[HSE06-D3(BJ)//r2SCAN+rVV10] (2×1) Si(100) with one hydrogen atom chemisorbed on each atom of the surface dimers, etch step (*Si)2(*SiH)SiH + HCl(g) → (*Si)2SiHCl + *SiH2 (HCl breaking the Si-Si dimer bond; doped with As; As in place of a subsurface Si, two bonds from the site), cell area 1.18 nm² (remark: a state is metallic, and so sensitive to the k-mesh; its electronic state is in doubt; its k-points omit Γ, so the gap may be too wide): theoretical E_gap (thin slab, incl. surface states, before reaction) = 0.00 eV
[HSE06-D3(BJ)//r2SCAN+rVV10] α-cristobalite SiO2(101) with 4.9 single silanols per nm², etch step (*O)3Si(CF3) + HCl(g) → (*O)3SiCl + CHF3(g) (HCl replacing CF3), 1.63 nm² cell: theoretical E_gap (thin slab, incl. surface states, before reaction) = 7.87 eV, HOMO level of the slab before the etch step (E_vac = 0) = -9.34 eV, position of the slab's lowest empty level prior to reaction, with the vacuum level set to zero = -1.47 eV, theoretical electronic gap of the thin slab model at the TS geometry, counting surface states = 5.04 eV, theoretical thin-slab band gap including surface states after the reaction step and removal of any gaseous product = 7.71 eV, vacuum-aligned highest occupied level of the product slab, free of gaseous products = -9.15 eV